Computed values

crystal & symmetry & system & method & remark & result \\
\hline
HfO2 & Pca21 & Ti on Hf's site next to interstitial H, charge -3, spin 1, about C1 symmetry, nucleus: Hf with 7 O at 2.04 to 2.28 Å, 3.51 Å from the atom with the most spin & PBEsol on HSE06 geometries & the electron may be partly the host's own & net spin on the atom (in its Voronoi cell) 0.006 electrons \\
4H-silicon carbide & No. 186 & F atom occupying a C lattice site complexed with a vanadium atom occupying a Si lattice site, 4H polytype, charge 0, spin 1, on the hexagonal site of Si and the quasi-cubic site of C, about Cs symmetry, nucleus: Si with 4 C at 1.87 to 1.90 Å, 3.16 Å from the atom with the most spin, mean of 2 alike & DD-PBE0 on HSE06 geometries & - & net spin on the atom (in its Voronoi cell) 0.007 electrons \\
silicon (Si) & - & substitutional As dopant complexed with a substitutional S dopant, charge 0, spin 1/2, about Cs symmetry, nucleus: Si with 4 Si at 2.36 to 2.37 Å, 5.87 Å from the atom with the most spin, mean of 2 alike & DD-PBE0 on HSE06 geometries & the cell is far too small for this state & net spin on the atom (in its Voronoi cell) 0.009 electrons \\
HZO (HfZrO4) & No. 7 & N atom occupying an O lattice site complexed with a Ta atom occupying a Hf lattice site, polar orthorhombic phase, Hf and Zr in alternate (001) planes, charge +1, spin 1/2, on the O site with 2 Hf and 1 Zr at a mean 2.11 Å, about C1 symmetry, nucleus: Hf with 6 O at 2.03 to 2.24 Å and 1 N at 2.25 Å, 2.25 Å from the atom with the most spin & HSE06 & this charge is never the stable one & net spin on the atom (in its Voronoi cell) -0.006 electrons; net d spin on the atom (in its PAW sphere) -0.008 electrons \\